Simulation summary

The aluminum-cadmium pair (Al_Ga–Cd_Ga) in wurtzite gallium nitride (charge 0, spin 1/2, about Cs symmetry, nucleus: Ga with 4 N at 1.92 to 1.96 Å, 5.16 Å from the atom with the most spin, mean of 2 alike) was studied in HSE06 hybrid DFT (remark: the isotropic part lacks core polarization), where its A_iso(⁶⁹Ga) equals -12.7 MHz and its ⁶⁹Ga anisotropic hyperfine parameter b (A∥ = a + 2b) equals 2.16 MHz.

The beryllium-indium pair (Be_Ga–In_Ga) in β-gallium oxide (C2/m, No. 12) (charge 0, spin 1/2, on the Ga site with 4 O at a mean 1.84 Å and the Ga site with 6 O at a mean 2.00 Å, about C1 symmetry, nucleus: Ga with 6 O at 1.91 to 2.10 Å, 2.1 Å from the atom with the most spin) was studied in HSE06 hybrid DFT (remark: the isotropic part lacks core polarization), where its A_iso(⁶⁹Ga) equals -43.6 MHz and its ⁶⁹Ga anisotropic hyperfine parameter b (A∥ = a + 2b) equals -0.53 MHz.